Crystal  Space group  Method  Result
W3TaSe3Te5  Pm  r2SCAN+D3(BJ)  ρ 9.210 g/cm3; average nearest-neighbour interatomic distance 2.640 Å; a-axis lattice constant 6.258 Å; b lattice parameter 3.409 Å; c-axis lattice parameter 13.62 Å; cell angle beta (conventional cell) 94.24 deg
tetragonal NiVBa2O6  P4/mmm  PBE  ρ 6.237 g/cm3; average nearest-neighbour interatomic distance 2.095 Å; a-axis lattice constant 3.931 Å; c-axis lattice parameter 8.276 Å; mean distance between the vanadium site and the 6 closest atoms 1.925 Å